First-principles data

scalar-relativistic ωB97M-V predicts that the isolated neutral Mn–Kr diatomic system (state: lowest found, energy reference: free atoms) (remark: not checked against measurements) has an interaction energy (2 Å apart) of 3.155 eV, an interaction energy (2.2 Å apart) of 1.820 eV, an interaction energy (2.4 Å apart) of 1.118 eV, an interaction energy (2.6 Å apart) of 0.702 eV, an interaction energy (2.8 Å apart) of 0.434 eV and an interaction energy (3 Å apart) of 0.257 eV.
scalar-relativistic CCSD(T) gives the isolated neutral F–Os diatomic system (state: lowest found, energy reference: free atoms) (remark: not checked against measurements; lacks spin-orbit coupling, which matters here) an interaction energy (0.8 Å apart) of 168.4 eV, an interaction energy (0.9 Å apart) of 98.14 eV, an interaction energy (1 Å apart) of 57.58 eV, an interaction energy (1.1 Å apart) of 32.83 eV, an interaction energy (1.2 Å apart) of 17.50 eV and an interaction energy (1.3 Å apart) of 8.198 eV.
scalar-relativistic r2SCAN gives the isolated neutral Fe–Rb diatomic system (state: lowest found, energy reference: free atoms) (remark: not checked against measurements) an interaction energy (1.2 Å apart) of 44.48 eV, an interaction energy (1.3 Å apart) of 28.51 eV, an interaction energy (1.4 Å apart) of 18.33 eV, an interaction energy (1.5 Å apart) of 11.85 eV, an interaction energy (1.6 Å apart) of 7.792 eV and an interaction energy (1.8 Å apart) of 3.533 eV.
scalar-relativistic MP2 predicts that an isolated pair of neutral Xe and Hf atoms (lowest electronic state found, relative to the separate atoms) (remark: not checked against measurements; lacks spin-orbit coupling, which matters here) has an interaction energy (3.25 Å apart) of 0.152 eV and an interaction energy (3.5 Å apart) of 0.077 eV.